TiGeSe (space group P4/nmm), -0.5% uniaxial strain along [100] by PBEsol+DMFT -> largest lasting moment of a d shell in the paramagnet 0.063 μB, largest instantaneous moment of a d shell 1.573 μB, mass enhancement of the quasiparticles 1.153
Zr3Ti2VCu2 (space group C2), in the unit cell of Zr3Ti2VPd2 by PBEsol+DMFT -> largest lasting moment of a d shell in the paramagnet 1.048 μB, largest instantaneous moment of a d shell 2.232 μB, mass enhancement of the quasiparticles 1.425